orthorhombic Ca2IrPdSn4 (Amm2, No. 38); r²SCAN; interband ε2 at 0.5 eV: 43; interband ε2 at 0.75 eV: 31; interband ε2 at 1 eV: 24; interband ε2 at 1.25 eV: 21; interband ε2 at 1.5 eV: 17; interband ε2 at 2 eV: 16
tetragonal SrMnIrSi2 (I-4m2, No. 119); r²SCAN; interband ε2 at 3 eV: 11; interband ε2 at 5 eV: 6.3
tetragonal GdOs2Si2 (I4/mmm, No. 139); r²SCAN; interband ε2 at 3 eV: 10; interband ε2 at 5 eV: 10
cubic Zr6Co23 (Fm-3m, No. 225); r²SCAN; interband ε2 at 0.5 eV: 108; interband ε2 at 0.75 eV: 62; interband ε2 at 1 eV: 64; interband ε2 at 1.25 eV: 51; interband ε2 at 1.5 eV: 34; interband ε2 at 2 eV: 26
tetragonal Hf2TiGa (P4/mmm, No. 123); r²SCAN; interband ε2 at 0.5 eV: 76; interband ε2 at 0.75 eV: 60; interband ε2 at 1 eV: 54; interband ε2 at 1.25 eV: 41; interband ε2 at 1.5 eV: 30; interband ε2 at 2 eV: 24
cubic ScRh2 (Fd-3m, No. 227); r²SCAN; interband ε2 at 3 eV: 10; interband ε2 at 5 eV: 8.2
trigonal Ba3Pd4Bi2Sb2 (P-3m1, No. 164); r2SCAN+rVV10; interband ε2 at 0.5 eV: 17; interband ε2 at 0.75 eV: 27; interband ε2 at 1 eV: 17; interband ε2 at 1.25 eV: 10; interband ε2 at 1.5 eV: 11; interband ε2 at 2 eV: 12
tetragonal Zr4GaGe (P4/mcc, No. 124); r²SCAN; interband ε2 at 3 eV: 12; interband ε2 at 5 eV: 9.2